{"compound": "silicon adatom on a (211)-oriented, Si-terminated surface of CuAl₂-structure Ta₂Si", "system": "most stable of the surface-atom displacements tried in the original surface cell", "method": "PBEsol", "remark": "the same calculation in r2SCAN missed its lab check on pure metals' adatoms; a lower path may exist; this form of the face wouldn't be stable in equilibrium", "migration barrier across [1̄11] [eV]": 1.78}